With r2SCAN, we obtain for SnCa2O4 [#56] a hole mass (along b) of 3.4 m_e, a hole mass (along a) of 4.1 m_e and a hole mass (along c) of 14 m_e. With r²SCAN+U, we obtain for ZnFeGeO4 [P4122] a hole mass (in the ab plane) of 9.2 m_e and a hole mass (along c) of 5.0 m_e. With r2SCAN, we obtain for In2Mo2O7(SeO3)2·H2O [C2/c] a hole mass (at 19° from a) of 7.7 m_e, a hole mass (along b) of 8.3 m_e and a hole mass (at 19° from the normal to the ab plane) of 9.5 m_e. With r2SCAN, we obtain for K2BaPu2O7 [I4/mmm] a hole mass (in the ab plane) of 2.3 m_e. With r²SCAN+U, we obtain for ZrMnO3 [#148] a hole mass (in the ab plane) of 10 m_e and a hole mass (along c) of 3.0 m_e. Calculations on ThMnBr6 [#162] with r²SCAN+U+rVV10 yield a hole mass (in the ab plane) of 5.3 m_e and a hole mass (along c) of 7.9 m_e. With r2SCAN, we obtain for CuK4Si2O7 [#2] a hole mass (at 18° from [110]) of 24 m_e. Calculations on NpRb2I4Cl2 [#12] with r²SCAN+rVV10 yield a hole mass (at 14° from [101]) of 0.93 m_e, a hole mass (along b) of 2.4 m_e and a hole mass (at 24° from [10−1]) of 2.7 m_e.